Simulation summary

Formula; Symmetry; System; Method; Remark; Result; experimental value
NaLiSc2S4; P3m1; superlattice with a 3 + 3 repeat; DFT (r2SCAN); -; "onset of strong absorption (10 per μm) 2.866 eV; reflectance at 589 nm 22.41 %; refractive index at 589 nm 2.798; extinction coefficient at 589 nm 0.000; refractive index at 193 nm 1.812; extinction coefficient at 193 nm 1.685"; -
Sr2MnZnO2SeS; P3m1; superlattice with a 2 + 2 repeat; DFT (r2SCAN); -; "onset of strong absorption (10 per μm) 3.832 eV; reflectance at 589 nm 15.66 %; refractive index at 589 nm 2.310; extinction coefficient at 589 nm 0.025; refractive index at 193 nm 2.239; extinction coefficient at 193 nm 1.291"; -
Ag4Si2TeSSe4; Pmc21; 2 + 2 superlattice; B3PW91; -; "onset of strong absorption (10 per μm) 3.082 eV; reflectance at 589 nm 23.45 %; refractive index at 589 nm 2.878; extinction coefficient at 589 nm 0.008; refractive index at 193 nm 2.222; extinction coefficient at 193 nm 1.597"; -
TlAgS; P4/nmm; -; DFT-PBEsol; -; "onset of strong absorption (10 per μm) 0.976 eV; reflectance at 589 nm 39.49 %; refractive index at 589 nm 3.867; extinction coefficient at 589 nm 1.370; refractive index at 193 nm 1.480; extinction coefficient at 193 nm 2.194"; -
Mg2HgAs2; P3m1; -; DFT (r2SCAN); -; "onset of strong absorption (10 per μm) 1.463 eV; reflectance at 589 nm 43.76 %; refractive index at 589 nm 4.258; extinction coefficient at 589 nm 1.624; refractive index at 193 nm 1.002; extinction coefficient at 193 nm 2.426"; -
BaCaMg4Sb4; Cmmm; superlattice with a 1 + 1 repeat; DFT (LDA); -; "onset of strong absorption (10 per μm) 1.401 eV; reflectance at 589 nm 48.35 %; refractive index at 589 nm 4.652; extinction coefficient at 589 nm 2.021; refractive index at 193 nm 0.675; extinction coefficient at 193 nm 2.109"; -
Ge (germanium); P43212; -; DFT-PBEsol; -; "onset of strong absorption (10 per μm) 0.971 eV; reflectance at 589 nm 66.12 %; refractive index at 589 nm 5.623; extinction coefficient at 589 nm 4.745; refractive index at 193 nm 0.756; extinction coefficient at 193 nm 2.547"; Ge (diamond, Fd-3m): refractive index = 4 (298 K)
CaBi2O4; C2/m; -; DFT (LDA); -; "onset of strong absorption (10 per μm) 3.287 eV; reflectance at 589 nm 19.61 %; refractive index at 589 nm 2.590; extinction coefficient at 589 nm 0.006; refractive index at 193 nm 2.312; extinction coefficient at 193 nm 1.567"; -
Cs3Rb3TeSe5; P31m; superlattice with a 2 + 2 repeat; N12-SX; -; "onset of strong absorption (10 per μm) 4.159 eV; reflectance at 589 nm 10.60 %; refractive index at 589 nm 1.966; extinction coefficient at 589 nm 0.011; refractive index at 193 nm 1.967; extinction coefficient at 193 nm 1.287"; -
chalcopyrite CuBSe2; I-42d; -; DFT-PBEsol; -; "onset of strong absorption (10 per μm) 2.436 eV; reflectance at 589 nm 35.02 %; refractive index at 589 nm 3.898; extinction coefficient at 589 nm 0.067; refractive index at 193 nm 2.593; extinction coefficient at 193 nm 2.114"; -
Mg2ZnAs2; P3m1; -; DFT (r2SCAN); -; "onset of strong absorption (10 per μm) 2.260 eV; reflectance at 589 nm 37.02 %; refractive index at 589 nm 4.093; extinction coefficient at 589 nm 0.230; refractive index at 193 nm 1.200; extinction coefficient at 193 nm 2.612"; -
Y2TaNbO8; I-4; superlattice with a 1 + 1 repeat; mBEEF; -; "onset of strong absorption (10 per μm) 4.744 eV; reflectance at 589 nm 13.73 %; refractive index at 589 nm 2.177; extinction coefficient at 589 nm 0.000; refractive index at 193 nm 2.322; extinction coefficient at 193 nm 0.732"; -
T-yttrium tantalate; I41/a; -; mBEEF; -; "onset of strong absorption (10 per μm) 5.235 eV; reflectance at 589 nm 13.22 %; refractive index at 589 nm 2.142; extinction coefficient at 589 nm 0.000; refractive index at 193 nm 2.252; extinction coefficient at 193 nm 0.813"; -
Sr2MnZnO2S2; P3m1; -; N12-SX; doubtful: the result may have an error that comes from the set-up or the analysis; onset of strong absorption (10 per μm) 4.473 eV; -
CsRbC2N2; Pc; superlattice with a 2 + 2 repeat; DD-PBE0; -; "onset of strong absorption (10 per μm) 9.733 eV; reflectance at 589 nm 3.991 %; refractive index at 589 nm 1.499; extinction coefficient at 589 nm 0.000; refractive index at 193 nm 1.593; extinction coefficient at 193 nm 0.000"; -
BaZnO2 (barium zincate); R-3m; -; DFT (r2SCAN); -; "onset of strong absorption (10 per μm) 3.886 eV; reflectance at 589 nm 9.519 %; refractive index at 589 nm 1.892; extinction coefficient at 589 nm 0.000; refractive index at 193 nm 2.106; extinction coefficient at 193 nm 1.153"; -